{"formula": "rhombohedral Al₇Ti₆", "sg": "R3̄m", "case": "neutral Al vacancy (6-fold site), 52-atom cell, Ti-rich", "xc": "r2SCAN meta-GGA", "formation energy [eV]": 1.08}